Within DFT (LDA), MnFe3 (space group C2/m, #12) (-0.75% uniaxial deformation along [100]) is found to have a longest distance from Fe to its first shell of neighbours of 2.408 Å and a mean transverse strain of 0.162 %.

Within DFT-PBE, cubic SrTiO3 (space group Pm-3m) (+2% biaxial strain in the (111) plane) is found to have a lattice constant a of 3.979 Å, a density of 4.840 g/cm³, a mean distance to the nearest neighbour of 2.148 Å, a shortest distance from Ti to its first shell of neighbours of 1.990 Å, a longest distance from Ti to its first shell of neighbours of 1.990 Å and a strain normal to the (111) plane of -1.155 %. In the lab, unstrained SrTiO3 (Pm-3m) shows a density of 5.13 g/cm³ (synthetic). In the lab, unstrained SrTiO3 (cubic perovskite, Pm-3m) shows a = 3.905 Å (bulk).

CuInO3 (space group R3m, #160) was studied in DFT-PBE, where its density of states within about 0.2 eV of the Fermi level equals 0.382 states/eV per atom.

Within PBE+D3(BJ), Al4B4N4As3P (space group P-6m2, #187) ((0001) in-plane biaxial strain of +4.5%) is found to have a volume of 16 Å³ per atom.